Q: What does r²SCAN give for an O atom (bonded to 2 Ga and 1 Zn; 3.56 Å from the defect) at interstitial H (charge -1; as H on metal; nearest metals Zn at 1.7 Å, Zn at 1.9 Å, Zn at 2.0 Å, Zn at 3.1 Å and Zn at 3.4 Å) in amorphous In-Ga-Zn oxide (In:Ga:Zn = 1:3:6) (remark: such values missed their lab check; a learned potential made the glass; usually not the lowest form at this charge; includes a lasting rearrangement of the glass)?
A: The quadrupole coupling C_Q of ¹⁷O is 5.02 MHz and the field-gradient asymmetry η is 0.35.

Task: estimate the HSE06 on r2SCAN geometries result for an O atom (bonded to 2 In and 1 Ga; to 2 In and 2 Ga without the defect; 3.47 Å from the defect) at interstitial H (charge +1; as a hydroxyl; nearest metals Ga at 2.4 Å, Ga at 2.5 Å, In at 2.6 Å, Ga at 2.9 Å and In at 3.3 Å) in amorphous In-Ga-O with In:Ga = 1:2 (remark: such values missed their lab check; a learned potential made the glass; includes a lasting rearrangement of the glass).
Answer: quadrupole coupling C_Q of ¹⁷O 5.19 MHz

Task: estimate the r²SCAN result for an O atom (bonded to 2 In and 2 Ga; 3.00 Å from the defect) at an O vacancy holding one H (charge -1; as H on metal; the missing O was bonded to 2 In and 1 Ga; nearest metals Ga at 1.9 Å, In at 2.1 Å, In at 2.3 Å, In at 3.2 Å and Ga at 3.3 Å) in amorphous In-Ga oxide (In:Ga = 2:1) (remark: such values missed their lab check; a learned potential made the glass; metals trap two of the electrons, and in HSE06 such forms are almost never as stable as charge +1; the sign means little, as η is near 1).
Answer: quadrupole coupling C_Q of ¹⁷O -4.51 MHz and field-gradient asymmetry η 0.91

Task: estimate the HSE06 on r2SCAN geometries result for an O atom (bonded to 2 In and 1 Zn; to 2 In and 2 Zn without the defect; 3.47 Å from the defect) at an O vacancy (charge +2; the missing O was bonded to 1 In and 3 Zn; nearest metals In at 1.9 Å, Zn at 2.2 Å, Zn at 2.6 Å, Zn at 3.0 Å and Zn at 3.3 Å) in amorphous In-Zn-O with In:Zn = 1:1 (remark: such values missed their lab check; a learned potential made the glass; includes a lasting rearrangement of the glass).
Answer: quadrupole coupling C_Q of ¹⁷O 5.56 MHz

Task: estimate the r²SCAN result for an O atom (bonded to 3 In; 3.21 Å from the defect) at an O vacancy with one H 4.1 Å away (charge +1; as H on metal; the missing O was bonded to 4 In; the metals nearest to the vacant site are In at 2.2 Å, In at 2.3 Å, In at 2.5 Å, In at 2.7 Å and Zn at 2.9 Å) in amorphous In-Zn-O with In:Zn = 5:1 (remark: such values missed their lab check; a learned potential made the glass).
Answer: quadrupole coupling C_Q of ¹⁷O 4.78 MHz and field-gradient asymmetry η 0.41

Q: What does HSE06 on r2SCAN geometries give for an O atom (bonded to 1 In, 2 Ga and 1 Zn at 1.98 to 2.22 Å) in amorphous In-Ga-Zn oxide (In:Ga:Zn = 1:4:1) (defect-free, quenched sample 4) (remark: such values missed their lab check; a learned potential made the glass)?
A: The quadrupole coupling C_Q of ¹⁷O is 3.40 MHz.

Task: estimate the HSE06 on r2SCAN geometries result for an O atom (bonded to 2 In and 2 Zn; 3.82 Å from the defect) at an O vacancy holding one H (charge -1; as H on metal; the missing O was bonded to 2 In and 2 Zn; nearest metals In at 1.7 Å, In at 2.0 Å, Zn at 2.3 Å, Zn at 2.9 Å and Ga at 3.6 Å) in non-crystalline In–Ga–Zn oxide with [In]:[Ga]:[Zn] = 5:1:3 (remark: such values missed their lab check; a learned potential made the glass; it may ionize in a larger cell; metals trap two of the electrons, and in HSE06 such forms are almost never as stable as charge +1).
Answer: quadrupole coupling C_Q of ¹⁷O -2.14 MHz

Q: What does HSE06 on r2SCAN geometries give for an O atom (of a hydroxyl; neighbours Zn at 1.97 Å (which has 4 O), Zn at 2.07 Å (4 O), In at 2.27 Å (5 O); H at 0.969 Å; 0.97 Å from the defect) at interstitial H (charge +1; as a hydroxyl; nearest metals Zn at 2.4 Å, Zn at 2.5 Å, Zn at 2.7 Å, In at 2.8 Å and Zn at 3.0 Å) in amorphous In-Zn oxide (In:Zn = 1:3) (remark: such values missed their lab check; a learned potential made the glass)?
A: The quadrupole coupling C_Q of ¹⁷O is -6.65 MHz and the field-gradient asymmetry η is 0.20.

Task: estimate the r²SCAN result for an O atom (bonded to 3 Ga at 1.83 to 1.89 Å) in non-crystalline In–Ga–Zn oxide with [In]:[Ga]:[Zn] = 3:2:1 (defect-free, melt-quenched sample 5) (remark: such values missed their lab check; a learned potential made the glass).
Answer: quadrupole coupling C_Q of ¹⁷O 5.18 MHz and field-gradient asymmetry η 0.18

Q: What does HSE06 on r2SCAN geometries give for an O atom (bonded to 2 In, 1 Ga and 1 Zn; 3.00 Å from the defect) at interstitial H (charge -1; as a hydroxyl; nearest metals Zn at 2.3 Å, Zn at 2.4 Å, In at 2.6 Å, Ga at 2.6 Å and Ga at 2.7 Å) in amorphous In-Ga-Zn oxide (In:Ga:Zn = 2:3:1) (remark: such values missed their lab check; a learned potential made the glass; metals trap two of the electrons, and in HSE06 such forms are almost never as stable as charge +1; includes a lasting rearrangement of the glass)?
A: The quadrupole coupling C_Q of ¹⁷O is -2.24 MHz.

Q: What does r²SCAN give for an O atom (bonded to 1 In and 2 Ga; 2.96 Å from the defect) at interstitial H (charge -1; as H on metal; nearest metals Ga at 1.6 Å, Ga at 2.1 Å, In at 2.9 Å, Ga at 3.0 Å and Ga at 3.0 Å) in amorphous In-Ga-O with In:Ga = 1:5 (remark: such values missed their lab check; a learned potential made the glass; usually not the lowest form at this charge)?
A: The quadrupole coupling C_Q of ¹⁷O is 3.89 MHz and the field-gradient asymmetry η is 0.89.

Task: estimate the LAK on r2SCAN geometries result for an O atom (bonded to 2 In and 1 Zn; 3.49 Å from the defect) at interstitial H (charge -1; as H on metal; nearest metals In at 1.8 Å, Zn at 2.0 Å, In at 2.6 Å, Ga at 3.0 Å and Ga at 3.2 Å) in non-crystalline In–Ga–Zn oxide with [In]:[Ga]:[Zn] = 4:1:1 (remark: such values missed their lab check; a learned potential made the glass; usually not the lowest form at this charge).
Answer: quadrupole coupling C_Q of ¹⁷O 5.12 MHz

Q: What does HSE06 on r2SCAN geometries give for an O atom (bonded to 2 Ga and 2 Zn; 2.98 Å from the defect) at interstitial H (charge -1; as H on metal; nearest metals Zn at 1.6 Å, Zn at 1.7 Å, Ga at 3.2 Å, Ga at 3.2 Å and Ga at 3.5 Å) in amorphous Ga-Zn-O with Ga:Zn = 1:1 (remark: such values missed their lab check; a learned potential made the glass; usually not the lowest form at this charge; includes a lasting rearrangement of the glass)?
A: The quadrupole coupling C_Q of ¹⁷O is -2.54 MHz.

Q: What does r²SCAN give for an O atom (bonded to 2 Ga and 1 Zn; 2.87 Å from the defect) at two interstitial H from a split H2 (charge 0; as one H on metal and a hydroxyl; the metals nearest to either H are Ga at 1.6 Å, Ga at 2.4 Å, Ga at 2.5 Å, Zn at 2.8 Å and Ga at 3.0 Å) in amorphous Ga-Zn-O with Ga:Zn = 5:1 (remark: such values missed their lab check; a learned potential made the glass)?
A: The quadrupole coupling C_Q of ¹⁷O is 6.00 MHz and the field-gradient asymmetry η is 0.41.

Q: What does r²SCAN give for an O atom (bonded to 2 In and 2 Zn at 1.92 to 2.29 Å) in amorphous In-Zn-O with In:Zn = 2:1 (defect-free, melt-quenched sample 8) (remark: such values missed their lab check; a learned potential made the glass)?
A: The quadrupole coupling C_Q of ¹⁷O is -1.39 MHz and the field-gradient asymmetry η is 0.85.

Task: estimate the LAK on r2SCAN geometries result for an O atom (bonded to 2 In and 1 Zn; to 2 In and 2 Zn without the defect; 3.37 Å from the defect) at an O vacancy (charge 0; the missing O was bonded to 2 In and 2 Zn; nearest metals Zn at 1.5 Å, In at 1.9 Å, In at 2.3 Å, Zn at 2.3 Å and Zn at 3.5 Å) in non-crystalline In–Ga–Zn oxide with [In]:[Ga]:[Zn] = 3:1:1 (remark: such values missed their lab check; a learned potential made the glass; it may ionize in a larger cell; the sign means little, as η is near 1).
Answer: quadrupole coupling C_Q of ¹⁷O -3.10 MHz

Q: What does r²SCAN give for an O atom (bonded to 3 Ga; 3.26 Å from the defect) at interstitial H (charge +1; as a hydroxyl; nearest metals Zn at 2.3 Å, Ga at 2.4 Å, Zn at 2.8 Å, Ga at 3.0 Å and Ga at 3.1 Å) in amorphous Ga-Zn-O with Ga:Zn = 2:1 (remark: such values missed their lab check; a learned potential made the glass)?
A: The quadrupole coupling C_Q of ¹⁷O is 5.62 MHz and the field-gradient asymmetry η is 0.28.

Q: What does r²SCAN give for an O atom (bonded to 2 In and 2 Zn; 3.33 Å from the defect) at interstitial H (charge -1; as H on metal; nearest metals Zn at 1.6 Å, Zn at 1.9 Å, In at 2.2 Å, Zn at 3.0 Å and In at 3.4 Å) in amorphous In-Zn-O with In:Zn = 1:2 (remark: such values missed their lab check; a learned potential made the glass; usually not the lowest form at this charge)?
A: The quadrupole coupling C_Q of ¹⁷O is 2.49 MHz and the field-gradient asymmetry η is 0.84.

Q: What does r²SCAN give for an O atom (bonded to 3 In and 1 Ga; 3.77 Å from the defect) at an O vacancy holding one H (charge -1; as H on metal; the missing O was bonded to 1 In and 2 Ga; nearest metals Ga at 1.6 Å, Ga at 1.6 Å, In at 2.3 Å, In at 3.4 Å and Ga at 3.6 Å) in amorphous In-Ga-O with In:Ga = 1:1 (remark: such values missed their lab check; a learned potential made the glass; metals trap two of the electrons, and in HSE06 such forms are almost never as stable as charge +1)?
A: The quadrupole coupling C_Q of ¹⁷O is -2.18 MHz and the field-gradient asymmetry η is 0.21.

Task: estimate the HSE06 on r2SCAN geometries result for an O atom (bonded to 2 In and 2 Zn at 1.88 to 2.16 Å) in non-crystalline In–Ga–Zn oxide with [In]:[Ga]:[Zn] = 2:1:3 (defect-free, melt-quenched sample 6) (remark: such values missed their lab check; a learned potential made the glass).
Answer: quadrupole coupling C_Q of ¹⁷O 0.92 MHz

Task: estimate the r²SCAN result for an O atom (bonded to 3 Ga; 3.45 Å from the defect) at an O vacancy (charge 0; the missing O was bonded to 1 Ga and 2 Zn; nearest metals Zn at 1.3 Å, Ga at 1.6 Å, Zn at 2.2 Å, Zn at 3.4 Å and Ga at 3.4 Å) in amorphous Ga-Zn-O with Ga:Zn = 1:2 (remark: such values missed their lab check; a learned potential made the glass).
Answer: quadrupole coupling C_Q of ¹⁷O 3.76 MHz and field-gradient asymmetry η 0.54

Q: What does HSE06 on r2SCAN geometries give for an O atom (neighbours Ga at 1.80 Å (which has 4 O), Ga at 1.83 Å (4 O); 2.9 Å from the defect) at an O vacancy holding two H (charge 0; as two H on metals; the missing O was bonded to 3 Ga; nearest metals Ga at 1.7 Å, Ga at 2.1 Å, Ga at 2.9 Å, Ga at 3.2 Å and Ga at 3.5 Å) in amorphous Ga2O3 (remark: such values missed their lab check; a learned potential made the glass)?
A: The quadrupole coupling C_Q of ¹⁷O is 5.65 MHz and the field-gradient asymmetry η is 0.75.